First-principles data

According to r²SCAN+rVV10, a bilayer of GaSe-type In2SeTe (Te-In-In-Se from the bottom) on GaSe-type In2SeTe (Se-In-In-Te from the bottom) with its upper layer shifted 5/12 of the cell's long diagonal from AbbA AbbA stacking (sites lettered from the bottom, anions in capitals, AbbA BccB is at 1/3) (remark: not checked against measurements) has a ΔE vs. AbbA BccB stacking of 10.73 meV per unit cell, an interlayer gap Δz between the interfacial atomic planes of 3.510 Å and an out-of-plane potential difference (top minus bottom, in vacuum) of -17.2 mV.

At the DFT-LDA level, a bilayer of GaSe-type Ga2SeTe (Te-Ga-Ga-Se from the bottom) on GaSe-type Ga2SeTe (Se-Ga-Ga-Te from the bottom) in AbbA AbbA stacking (sites lettered from the bottom, anions in capitals) (remark: not checked against measurements) shows a ΔE vs. AbbA BccB stacking of 72.58 meV per unit cell and an interlayer gap Δz between the interfacial atomic planes of 4.155 Å.

According to DFT-LDA, a bilayer of GaSe-type GaInTe2 (Te-Ga-In-Te from the bottom) on GaSe-type GaInTe2 (Te-In-Ga-Te from the bottom) in AbbA AbbA stacking (sites lettered from the bottom, anions in capitals) (remark: not checked against measurements) has a ΔE vs. AbbA BccB stacking of 96.93 meV per unit cell and an interlayer gap Δz between the interfacial atomic planes of 4.188 Å.

According to DFT-LDA, a parallel bilayer of GaSe-type AlS midway between AbbA BccB and AbbA CaaC stacking (sites lettered from the bottom, anions in capitals) (remark: not checked against measurements) has a ΔE vs. AbbA BccB stacking of 11.10 meV per unit cell and an interlayer gap Δz between the interfacial atomic planes of 3.200 Å.

At the HSE06-D3(BJ) on r²SCAN+rVV10 geometries level, a bilayer of GaSe-type Ga2SSe (Se-Ga-Ga-S from the bottom) on GaSe-type Ga2SSe (S-Ga-Ga-Se from the bottom) in AbbA AbbA stacking (sites lettered from the bottom, anions in capitals) (remark: not checked against measurements; sensitive to the layer spacing, which this method didn't relax) shows a ΔE vs. AbbA BccB stacking of 97.55 meV per unit cell.